Crystal	Symmetry	Theory	Result
Al3Ga2InP5Sb	R3, No. 146	PET-OMAD-S+D3(BJ) (machine-learned potential)	elastic tensor component C44 30.40 GPa; maximum phonon frequency at Γ (simulation cell) 447.4 cm⁻¹; enthalpy of mixing ΔH_mix from the R3 end members InGa2Al3Sb6 and InGa2Al3P6 27.03 meV/atom; polycrystalline Poisson's ratio ν (Hill average) 0.293; theoretical Vickers hardness (H_v, empirical model) 5.529 GPa; longitudinal wave velocity of the polycrystalline aggregate 5.665 km s⁻¹
AsAuN2Ti4	P-6m2, No. 187	SevenNet-l3i5 (machine-learned potential)	elastic tensor component C44 53.56 GPa; polycrystalline Poisson's ratio ν (Hill average) 0.324; longitudinal wave velocity of the polycrystalline aggregate 5.328 km s⁻¹; v_t (polycrystal) 2.720 km s⁻¹; Debye temperature from elastic constants 382.2 K
USiO4	I41/a	MACE-MPA-0 (machine-learned potential)	elastic tensor component C44 68.96 GPa; maximum phonon frequency at Γ (simulation cell) 810.3 cm⁻¹; polycrystalline Poisson's ratio ν (Hill average) 0.351; longitudinal wave velocity of the polycrystalline aggregate 6.037 km s⁻¹; v_t (polycrystal) 2.891 km s⁻¹; Debye temperature from elastic constants 428.6 K
AlCoPtTi	I-4m2, No. 119	r2SCAN	elastic tensor component C44 95.46 GPa; polycrystalline Poisson's ratio ν (Hill average) 0.315; longitudinal wave velocity of the polycrystalline aggregate 5.646 km s⁻¹; v_t (polycrystal) 2.936 km s⁻¹; Debye temperature from elastic constants 410.2 K
Cu2Pt3	P4/m, No. 83	MACE-MPA-0 (machine-learned potential)	elastic tensor component C44 86.16 GPa; polycrystalline Poisson's ratio ν (Hill average) 0.352; longitudinal wave velocity of the polycrystalline aggregate 4.082 km s⁻¹; v_t (polycrystal) 1.952 km s⁻¹; Debye temperature from elastic constants 269.6 K
ordered Co6Hf0.5Ti0.5Si4	P-6m2, No. 187	PET-OMat-S (machine-learned potential)	elastic tensor component C44 129.9 GPa; maximum phonon frequency at Γ (simulation cell) 457.1 cm⁻¹; polycrystalline Poisson's ratio ν (Hill average) 0.279; longitudinal wave velocity of the polycrystalline aggregate 6.864 km s⁻¹; v_t (polycrystal) 3.803 km s⁻¹; Debye temperature from elastic constants 554.4 K
CuInMg2S4	I-42m, No. 121	PET-OMat-S (machine-learned potential)	elastic tensor component C44 31.72 GPa; polycrystalline Poisson's ratio ν (Hill average) 0.333; longitudinal wave velocity of the polycrystalline aggregate 5.210 km s⁻¹; v_t (polycrystal) 2.606 km s⁻¹; Debye temperature from elastic constants 308.8 K
HfPdZn4	P4/mmm, No. 123	PET-OMAD-S (machine-learned potential)	elastic tensor component C44 74.49 GPa; polycrystalline Poisson's ratio ν (Hill average) 0.359
AgAl6Ga4Li6Pd	P-62m, No. 189	PET-MAD-S 1.6 (machine-learned potential)	elastic tensor component C44 37.07 GPa; maximum phonon frequency at Γ (simulation cell) 381.9 cm⁻¹; enthalpy of mixing ΔH_mix from the P-62m end members Li3PdGa2Al3 and Li3AgGa2Al3 0.158 meV/atom; polycrystalline Poisson's ratio ν (Hill average) 0.223; longitudinal wave velocity of the polycrystalline aggregate 5.423 km s⁻¹; v_t (polycrystal) 3.240 km s⁻¹
Co3Ru7	P-6m2, No. 187	MACE-MPA-0 (machine-learned potential)	elastic tensor component C44 139.9 GPa; polycrystalline Poisson's ratio ν (Hill average) 0.252
Y8Ge3Se5	R-3m	PET-OMat-S (machine-learned potential)	elastic tensor component C44 54.92 GPa; maximum phonon frequency at Γ (simulation cell) 204.4 cm⁻¹; polycrystalline Poisson's ratio ν (Hill average) 0.246; longitudinal wave velocity of the polycrystalline aggregate 4.710 km s⁻¹; v_t (polycrystal) 2.733 km s⁻¹; Debye temperature from elastic constants 309.4 K
BaZnO2	P3121	rigid-ion Morse (force field)	elastic tensor component C44 36.23 GPa; polycrystalline Poisson's ratio ν (Hill average) 0.330; longitudinal wave velocity of the polycrystalline aggregate 4.509 km s⁻¹; v_t (polycrystal) 2.270 km s⁻¹; Debye temperature from elastic constants 294.4 K